formula; symmetry; system; theory; remark; result
hexagonal intermetallic Hf2Zr3Pb; P-6m2; point defect Ti_Zr (next to 6 Hf and 6 Zr), 16.7% Ti doping; SCAN; -; density of states N(E) averaged over approximately EF ± 0.4 eV 0.845 states/eV per atom
tetragonal intermetallic NbW2; I4/mmm; point defect W_Nb^0, 27-atom supercell at -1.6% (001) epitaxial strain; DFT-PBE; -; density of states N(E) averaged over approximately EF ± 0.4 eV 0.423 states/eV per atom
TiSe2 (titanium diselenide); -; point defect Sb_Ti in a sheet, doped with 8.33% antimony, biaxially strained in-plane by +3%; GFN1-xTB (tight binding); -; density of states N(E) averaged over approximately EF ± 0.4 eV 0.965 states/eV per atom
rhombohedral intermetallic Ru5Ir; R32; -; LAK; -; density of states N(E) averaged over approximately EF ± 0.4 eV 0.803 states/eV per atom
rhombohedral lead silicide (PbSi3); R3m; point defect As_Si (next to 3 Pb and 1 Si), 8.33% As doping; SCAN; -; density of states N(E) averaged over approximately EF ± 0.4 eV 0.215 states/eV per atom
trigonal rhenium tungsten molybdenum oxide (ReWMoO9); P3m1; -; r2SCAN+rVV10; -; density of states N(E) averaged over approximately EF ± 0.4 eV 0.140 states/eV per atom
orthorhombic zirconium chromium nitride (Zr4CrN5); Immm; point defect V_Zr^0 (site 2 of 2), 30-atom host supercell; DFT-r2SCAN; -; "density of states N(E) averaged over approximately EF ± 0.4 eV 0.269 states/eV per atom; near-EF spin polarization 5.40 %; total spin moment ms of the cell 8.276 μ_B; largest local spin magnetic moment μ_spin 2.484 μ_B"
tetragonal CaN2 (calcium diazenide); I4/mmm; point defect V_Ca^0, 24-atom host supercell; DFT-r2SCAN; -; density of states N(E) averaged over approximately EF ± 0.4 eV 0.443 states/eV per atom
hexagonal niobium sulfide (Nb3S4); P6_3/m; -; DFT-PBE; doubtful; density of states N(E) averaged over approximately EF ± 0.4 eV 0.387 states/eV per atom
trigonal CSi5; P3m1; point defect Co_Si (site 2 of 5), site fraction 1/20; GFN1-xTB (tight binding); -; density of states N(E) averaged over approximately EF ± 0.4 eV 0.356 states/eV per atom
epsilon-Cu3Sn; Pmmn; -; PW91; -; density of states N(E) averaged over approximately EF ± 0.4 eV 0.256 states/eV per atom
BaIr2P2; I4/mmm; Se substituting for P, 1 in 10; DFT-r2SCAN; -; density of states N(E) averaged over approximately EF ± 0.4 eV 0.374 states/eV per atom